First-principles data

SeS (P212121), Te substituting for Se (site 2 of 2), 1 in 16 | rVV10 | substitution energy: 0.05 eV
Ag$_{2}$AlBaSe$_{4}$ (I222) | r²SCAN | density of states within about 0.4 eV of the Fermi level: 0.312 states/eV per atom
Ca$_{2}$S$_{4}$Si (Fddd), Na-on-Ca substitution, 1 of 8 replaced | r²SCAN | lattice constant a: 7.411 Å | lattice constant b: 12.06 Å | lattice constant c: 15.17 Å | mean distance from the doped site to its 6 nearest neighbours: 2.924 Å | change in volume per atom: -0.006 %
GaInO$_{4}$Zn (R3m), Au-on-Zn substitution, 1 of 4 replaced | GGA-PBEsol | substitution energy: 4.81 eV
tetragonal NbO$_{4}$Y (I4$_{1}$/a), In-on-Y substitution, 1 of 8 replaced | PET-OMAD-S+D3(BJ) (machine-learned potential) | substitution energy: 6.19 eV
ordered Ge$_{0.8125}$Si$_{0.1875}$ (R3m), Al-on-Ge substitution (site 9 of 13), 1 of 39 replaced | GGA-PBEsol (remark: doubtful: it relaxed to a cell whose proportions differ from the given one's by over 8%) | substitution energy: 0.32 eV
Al$_{4}$RuSc$_{5}$ (P4/mmm), (1 1 0) surface, t$_{film}$ = 4.7 Å | r²SCAN | work function: 3.49 eV
Pb4Sn4Se5STe2 (Fmm2) | Hartree-Fock (remark: doubtful: it includes the strain energy of another functional's geometry) | energy of mixing from Pb2Sn2S3Te and Pb2Sn2Se3Te in the Pmm2 structure: 3.018 meV/atom
antifluorite Br$_{6}$IrK$_{2}$, (1 1 1) surface, t$_{film}$ = 11.7 Å | r²SCAN | surface energy: 0.09 J/m²
BaCo2P4 (I4/mmm) | GGA-PBEsol | density of states within about 0.4 eV of the Fermi level: 0.603 states/eV per atom
Ag$_{2}$GeS$_{3}$ (Cm), Re-on-Ge substitution, 1 of 6 replaced | SCAN+rVV10 | net spin moment of the cell: 0.995 μB | largest spin moment on one atom: 0.635 μB
CSb$_{2}$Ti$_{6}$ (Fm$\bar{3}$m), (1 1 1) surface, t$_{film}$ = 9.6 Å | LDA | density of states within about 0.2 eV of the Fermi level: 1.218 states/eV per atom
Cl$_{2}$Cs$_{2}$F$_{4}$Ti (C2/m), Br-on-Cl substitution, 1 of 8 replaced | evGW0@r²SCAN | calculated widest gap near the Fermi level: 7.809 eV | calculated gap between filled and empty levels: 7.809 eV
NbNi$_{2}$TiZn$_{2}$, (10$\bar{1}$0)-oriented film, thickness ≈ 15 Å, Pd substituted for the outermost Ni | r²SCAN | density of states within about 0.2 eV of the Fermi level: 0.655 states/eV per atom
CoCu$_{2}$Ni (P$\bar{6}$m2), Au-on-Ni substitution, 1 of 9 replaced | GGA-PBEsol | density of states within about 0.4 eV of the Fermi level: 0.972 states/eV per atom | spin polarisation near the Fermi level: -47.91 % | net spin moment of the cell: 15.64 μB | largest spin moment on one atom: 1.597 μB
Ir$_{6}$LaSi$_{6}$Sr$_{2}$ (Fmmm) | GGA-PBEsol (remark: doubtful: it relaxed to a cell whose proportions differ from the given one's by over 8%) | volume: 17.3 Å³ per atom
NiAgCu2Al6 (Cm), (010) surface, 6.2 Å film | r²SCAN (remark: doubtful) | density of states within about 0.2 eV of the Fermi level: 0.328 states/eV per atom
Ag2Cu7 (I4/mmm) | MEAM (force field) (remark: doubtful: it relaxed to a cell whose proportions differ from the given one's by over 8%; without LO-TO splitting) | highest zone-center phonon frequency: 223 cm⁻¹
CuGe$_{2}$Mg$_{3}$Sc$_{3}$ (P$\bar{6}$2m) | vdW-DF3-opt2 | density of states within about 0.2 eV of the Fermi level: 0.397 states/eV per atom
CdK$_{2}$S$_{4}$Sn (C2), (1 0 0) surface, t$_{film}$ = 7.1 Å | HSE06 | surface energy: 0.23 J/m²
AgCoH$_{6}$K$_{2}$ (P$\bar{3}$m1) | r²SCAN+rVV10 | mean electron effective mass: 0.78 electron masses
AgAlO2 (P63/mmc), Sb substituting for Ag, 1 in 8 | GGA-PBEsol | substitution energy: -0.28 eV
Ce$_{5}$Si$_{3}$ (I4/mcm), Ga-on-Si substitution (10-fold site), 1 of 12 replaced | GGA-PBEsol | lattice constant a: 7.645 Å | lattice constant c: 12.59 Å | mean distance from the doped site to its 10 nearest neighbours: 3.105 Å | change in volume per atom: 0.402 %
BiGaGe$_{2}$ (I$\bar{4}$2d), Sb-on-Ge substitution, 1 of 16 replaced | r²SCAN | substitution energy: 0.11 eV
rock-salt InN, Pt-on-In substitution, 1 of 16 replaced | r²SCAN | lattice constant a: 4.660 Å | mean distance from the doped site to its 6 nearest neighbours: 2.211 Å | change in volume per atom: -0.140 %
GaO$_{6}$Sc$_{3}$ (R$\bar{3}$), Ge-on-Ga substitution (site 1 of 2), 1 of 4 replaced | HSE06 (remark: doubtful: it includes the strain energy of another functional's geometry) | substitution energy: 3.35 eV
Y8P3Te4Se (R-3m), La substituting for Y (next to 3 P and 3 Te), 1 in 16 | r²SCAN | lattice constant a: 8.310 Å | lattice constant c: 21.23 Å | mean distance from the doped site to its 6 nearest neighbours: 3.067 Å | change in volume per atom: 1.176 %
Al$_{2}$Co$_{4}$NbTa (P4/mmm) | MACE-MPA-0 (machine-learned potential) | volume: 12.9 Å³ per atom
Cd$_{3}$HgS$_{7}$Zn$_{3}$ (R3m), neutral missing S atom (site 3 of 7), 42-atom cell, μ$_{i}$ = μ$_{i}$(pure element) | HSE06 (remark: doubtful: it includes the strain energy of another functional's geometry) | formation energy: 2.03 eV
Au$_{4}$Sc$_{5}$Zr (P4/mmm), Zn-on-Au substitution (site 2 of 2), 1 of 16 replaced | OFR2 | density of states within about 0.4 eV of the Fermi level: 0.886 states/eV per atom
AlAs$_{3}$In$_{4}$Sb$_{2}$ (R3m), (11$\bar{2}$0) surface, t$_{film}$ = 6.5 Å | r²SCAN | mean distance to the nearest neighbour: 2.629 Å | distance between the film's outermost nuclei: 5.234 Å | shortest distance between two atoms: 2.461 Å
Fe$_{7}$Mn (Cmmm), (0 1 0) surface, t$_{film}$ = 5.9 Å | GGA-PBEsol (remark: doubtful) | surface energy: 3.01 J/m²